First-principles data

crystal & symmetry & case & functional & result \\
\hline
alpha-quartz silica & - & F–F complex (F_O–F_i), charge 0, C1 symmetry & PBEsol at r2SCAN's lattice & d_min(F–Si) at the defect 1.591 Å; 2nd smallest bond length r(F–Si) at the defect centre 1.598 Å \\
diamond cubic silicon & Fd-3m & N–F complex (N_Si–F_i), charge 0, C1 but nearly Cs symmetry & RPBE at r2SCAN's lattice & bond length r(F–Si) at the defect centre (64-site cell, one-point Brillouin-zone sampling) 1.641 Å; N–Si separation averaged over 3 neighbours of the defect's nitrogen atom (64-site supercell, single-k-point sampling) 1.845 Å \\